gas-phase ligand exchange Pt(MeCp)(CH3)3 + AlI3 → Pt(MeCp)(CH3)2I + Al(CH3)I2
functional: PBE0-D3(BJ)//ωB97X-D3(BJ)
remark: not checked against measurements
ΔH_rxn at 298 K: 11.8 kJ/mol

gas-phase reaction cyclo[C(CH2CH3)CH2CH2CHCHCH] → cyclo[C(CH2)CH2CH2CHCHCH] + CH3
functional: r2SCAN-D4//PBE0-D3(BJ)
enthalpy of reaction at 298 K: 242.9 kJ/mol

formation of TaF4 and SiH3F from TaF5 and SiH3 via gas-phase abstraction
functional: CCSD(T)//ωB97X-D3(BJ)
remark: the same calculation in ωB97M-V missed its lab check on transition metals' reaction enthalpies; strong spin-orbit coupling is left out
ΔH_rxn at 298 K: -47.0 kJ/mol

gas-phase reaction Ru(C2H5)Cp(CO) + B(OH)(OSiH3)2 → RuH(OB(OSiH3)2)(C2H5)Cp(CO), second reactant: a molecular model of boron's hydroxyl; surface modeled: silica
functional: ωB97M-V//ωB97X-D3(BJ)
remark: not checked against measurements; a species has a lower, rearranged form
ΔH_rxn at 298 K: 30.7 kJ/mol
reaction Gibbs free energy (T = 100 °C, p = 1 bar): 100.8 kJ/mol
reaction Gibbs free energy (T = 200 °C, p = 1 bar): 120.7 kJ/mol
reaction Gibbs free energy (T = 300 °C, p = 1 bar): 140.6 kJ/mol
reaction Gibbs free energy (T = 400 °C, p = 1 bar): 160.4 kJ/mol

gas-phase reaction CoCp(CO)2 + Si(NH2)4 → Co(NH2)(CO)2 + Si(NH2)3(cyclo[CHCHCHCHCH]), second reactant: a molecular model of an amino group; surface modeled: silicon nitride
functional: PBE0-D3(BJ)//ωB97X-D3(BJ)
remark: not checked against measurements; a ground state's spin is unsure
ΔH_rxn at 298 K: 212.8 kJ/mol

gas-phase reaction Mo(OtBu)6 + NH3 → Mo(NH2)(OtBu)5 + tBuOH
functional: r2SCAN-D4//PBE0-D3(BJ)
remark: not checked against measurements
enthalpy of reaction at 298 K: 41.4 kJ/mol

gas-phase oxidative addition Pt(CH3)2(cod) + CH4 → PtH(CH3)3(cod), cod: 1,5-cyclooctadiene
functional: ωB97M-V//ωB97X-D3(BJ)
remark: this method missed its lab check on transition metals' reaction enthalpies; the path may end in a higher isomer of the product
ΔH_rxn at 298 K: 130.4 kJ/mol
reaction Gibbs free energy (T = 100 °C, p = 1 bar): 187.5 kJ/mol
reaction Gibbs free energy (T = 200 °C, p = 1 bar): 202.7 kJ/mol
reaction Gibbs free energy (T = 300 °C, p = 1 bar): 217.7 kJ/mol
reaction Gibbs free energy (T = 400 °C, p = 1 bar): 232.5 kJ/mol

gas-phase reaction ZnBr2 + NH3 → ZnBr(NH2) + HBr
functional: r2SCAN-D4//PBE0-D3(BJ)
remark: not checked against measurements
enthalpy of reaction at 298 K: 117.6 kJ/mol